Simulation summary

- MoI2(ads) → MoI(ads) + I(ads) on the Mo(321) surface: rev-vdW-DF2 (remark: this method puts whole depositions too far uphill) reaction energy with each species adsorbed separately 0.05 eV
- Ba3Rh4Ge16 in I4/mmm, no. 139, r²SCAN geometry: PBEsol + Boltzmann transport with a constant mean free path (remark: not checked against measurements) three-axis average of the transverse orbital MR at a field-mean free path product of 100 T nm 8.4 %, three-axis average of the transverse orbital MR at a field-mean free path product of 1000 T nm 170 %, orbital magnetoresistance with field parallel to current (average of three axes, B times mean free path = 100 T nm) 3.5 %, orbital magnetoresistance with field parallel to current (average of three axes, B times mean free path = 1000 T nm) 39 %
- amorphous SiO2 with 4.1 OH per nm², reaction O-H* + Ru(cymene)(chd) → O-Ru(chd)(cymene·H)* (Ru(cymene)(chd) = (1,3-cyclohexadiene)(p-cymene)ruthenium) at a full inhibitor layer of acetic acid (bound by AcOH + OH* → C2H3O2* + H2O; 3.4 per nm²), 1.45 nm² cell, gas at 10 Pa: transition-state theory on HSE06-D3(BJ)//r²SCAN+rVV10 (remark: not checked against measurements; an unconfirmed saddle; one patch of a glass that a learned potential made; the slab has a lower form; with estimated vibrations) log10(k/s⁻¹) from the adsorbed state at 250 °C -17.7
- amorphous Al2O3 with 7.2 OH per nm², reaction O-H* + MoOF4 → O-MoOF3* + HF at a full inhibitor layer of acetic acid (bound by AcOH + OH* → C2H3O2* + H2O; 5.4 per nm²), less one molecule per cell,, 1.11 nm² cell: r²SCAN+rVV10 (remark: one patch of a glass that a learned potential made; the reference layer relaxed to a lower form; the slab has a lower form) QTAIM charge of the reacting O atom at the transition state -1.41 e, QTAIM charge of the reacting H atom at the transition state 0.68 e, QTAIM charge of the reacting Mo atom at the transition state 2.94 e, QTAIM charge of the reacting F atom at the transition state -0.71 e
- an O vacancy in amorphous In-Zn oxide (In:Zn = 5:1), 174-atom sample no. 1, Fermi level at the conduction band minimum, against ½O2: DD-PBE0 (remark: a learned potential made the glass; not checked against measurements) formation energy of the most stable site plus percolation barrier for migration, charge +2 2.93 eV
- monoclinic hafnium(IV) oxide, carbon substitutional on oxygen, charge +1, spin 1/2, on the O site with 3 Hf at a mean 2.08 Å, about C1 symmetry, nucleus: O with 1 C at 1.46 Å and 3 Hf at 2.20 to 2.22 Å, 1.46 Å from the atom with the most spin: r²SCAN on HSE06 geometries (remark: in a test radical the isotropic part was over 25% off the all-electron value) a_iso(¹⁷O) -21.2 MHz, ¹⁷O anisotropic hfi parameter (A∥ − a)/2 -10.7 MHz
- amorphous Ta2O5 with 4.7 OH per nm², reaction C3H9OSi* + H2 → C3H10OSi + H* at a full inhibitor layer of (dimethylamino)trimethylsilane (bound by SiMe3(NMe2) + H* → SiC3H9* + C2H7N; 3.9 per nm²), 1.27 nm² cell, gas at 10 Pa: transition-state theory on rev-vdW-DF2//r²SCAN+rVV10 (remark: r2SCAN+rVV10 missed its lab check on layers' densities and losses; one patch of a glass that a learned potential made; the loss may only thin the layer; the slab has a lower form) log10(r_net / s⁻¹) per site at 150 °C, competing reactions neglected -17.2, log10(r_net / s⁻¹) per site at 250 °C, competing reactions neglected -13.4, log10(r_net / s⁻¹) per site at 350 °C, competing reactions neglected -10.8, log10(r_net / s⁻¹) per site at 450 °C, competing reactions neglected -8.9
- an O vacancy near the interface of amorphous SiO2 on amorphous InGaZnO4 (model 2), 1.8 Å into the amorphous SiO2 from interface 2, at a site bonded to 1 In + 1 Si: TASK (remark: one site in one model; not converged with the cell's size; the same calculation in HSE06 missed its lab check) E(+2/0) − EV, with EV of amorphous InGaZnO4 1.84 eV
- individual Pd atom on a free-standing 1H-WSe2 membrane with a defect cut from its upper face by removing one W and three Se atoms bonded to it, adsorbed from above, 77-atom sheet supercell: HSE06+rVV10 on r²SCAN+rVV10 geometries highest occupied level relative to vacuum on the atom side -5.44 eV, lowest unoccupied eigenvalue aligned to the electrostatic vacuum potential on the atom's side -4.60 eV
- bare anatase TiO2(101), C atom (in C2H6N; bonded to 3 H and N; one of 2 alike) of the adsorbed product of the step Hf(NMe2)4 → Hf(NMe2)3* + NMe2*, coverage 0.86 per nm²: HSE06 ΔSCF on r²SCAN+rVV10 geometries (remark: its lab check passed, but had no case like this; the product may have lower forms) C 1s core-electron binding energy (CEBE) from the adsorbate-free substrate's vacuum level on a scale anchored to one measured line 290.51 eV
- Si in Fd-3m, Sn on Si's site at the coherent twin boundary on (111), charge 0, relative to its site in the bulk: r²SCAN (VASP) (remark: not checked against measurements) site energy ΔE in a hexagonal (ABA) stacking environment, 1.2 Å from the central plane of the planar defect -0.055 eV, site energy ΔE in a cubic (ABC) stacking environment, 2.0 Å from the central plane of the planar defect -0.016 eV, site energy ΔE in a cubic (ABC) stacking environment, 4.3 Å from the central plane of the planar defect 0.003 eV, site energy ΔE in a cubic (ABC) stacking environment, 5.1 Å from the central plane of the planar defect 0.002 eV, site energy ΔE in a cubic (ABC) stacking environment, 7.5 Å from the central plane of the planar defect 0.000 eV
- second transition state in the aqueous cleavage of the Ge-H bond of Ge(GeH3)(OH)2-H (a cluster model of germanium) by OH⁻, 3 further explicit waters, etchant at 1 mol/L, associative path; at this point: Ge-H breaks: ωB97M-V/SMD//B3LYP-D4 Wiberg bond order between the central Ge and the leaving H 0.13, partial charge on the central Ge from IAO population analysis 1.29 e, q_IAO(leaving H) -0.49 e